First-principles data

| Compound | Symmetry | Theory | ΔEf [eV atom⁻¹] | lab value |
|---|---|---|---|---|
| CsHS | I4/m | r2SCAN meta-GGA | -0.9 | CsHS (Pm-3m): formation enthalpy = -263 kJ/mol (298 K) |
| samarium thallium telluride Sm2TlTe | Fm-3m | HSE06 hybrid DFT | -0.8 | - |
| Ca5Zn3 intermetallic | I4/mcm | r2SCAN meta-GGA | -0.2 | - |
| WFe22B6 | F-43m | r2SCAN meta-GGA | -0.1 | - |
| SeTeZn2 | R3m | r2SCAN meta-GGA | -0.7 | - |
| calcium bismuth oxide Ca2BiO4 | Pbam | r2SCAN meta-GGA | -2.3 | - |
| As4Ni3O16Zn3 | P21/c | r2SCAN+U | -1.5 | - |
| beta-AsBiO4 | - | r2SCAN+rVV10 | -1.5 | AsBiO4 (phase not stated): formation enthalpy = -795.21 kJ/mol (298.15 K) |
| Ba2Zn5Ge3 | Ibam | r2SCAN meta-GGA | -0.4 | - |
| Rh3Si5 | P21/c | r2SCAN meta-GGA | -0.6 | - |
| hafnium gallium nitride Hf2GaN | P63/mmc | r2SCAN+rVV10 | -1.3 | - |
| cerium zirconium palladium silicide CeZrPd4Si4 | P4/mmm | r2SCAN meta-GGA | -0.9 | - |
| hexagonal close-packed Zn | - | r2SCAN+rVV10 | 0.0 | - |
| manganese palladium indium antimonide Mn2Pd4InSb | P4/mmm | r2SCAN meta-GGA | -0.5 | - |
| W17O47 | P2/m | r2SCAN+U | -2.2 | - |
| Ca4STe3 | P4/mmm | r2SCAN+rVV10 | -2.0 | - |